- Si-alloyed polar Pca2₁ Hf<sub>0.25</sub>Zr<sub>0.75</sub>O<sub>2</sub> with Si on 3.12% of cation sites, fully relaxed Zr<sub>24</sub>Hf<sub>7</sub>SiO<sub>64</sub> supercell, one special quasi-random structure: r2SCAN+rVV10 (remark: not checked against measurements) Hill bulk modulus 186 GPa, Hill shear modulus 96 GPa
- thulium-doped tetragonal Hf<sub>0.5</sub>Zr<sub>0.5</sub>O<sub>2</sub> (space group P42/nmc) with Tm on 12.5% of its cation sites and compensating vacancies on 3.12% of its O sites, fully relaxed Hf<sub>14</sub>Zr<sub>14</sub>Tm<sub>4</sub>O<sub>62</sub> supercell, one special quasi-random structure: r2SCAN+rVV10 (remark: not checked against measurements; the tetragonal cell is distorted, and is tetragonal only on average) Hill bulk modulus 203 GPa, Hill shear modulus 79 GPa
- polar orthorhombic ZrO<sub>2</sub> (space group Pca2_1) with 9.38% of the cations replaced by La and 9.38% by V, fully relaxed Zr<sub>26</sub>La<sub>3</sub>V<sub>3</sub>O<sub>64</sub> supercell, one special quasi-random structure: r2SCAN meta-GGA (remark: not checked against measurements; the polar phase is strongly distorted; uncertain, as one strain is very soft) Hill bulk modulus 134 GPa, Hill shear modulus 52 GPa
- P21/c monoclinic phase of Hf<sub>0.5</sub>Zr<sub>0.5</sub>O<sub>2</sub> with Al dopants on 12.5% of cation sites and Mo co-dopants on 6.25%, fully relaxed Hf<sub>13</sub>Zr<sub>13</sub>Al<sub>4</sub>Mo<sub>2</sub>O<sub>64</sub> supercell, one special quasi-random structure: r2SCAN+rVV10 (remark: not checked against measurements) Hill bulk modulus 202 GPa, Hill shear modulus 79 GPa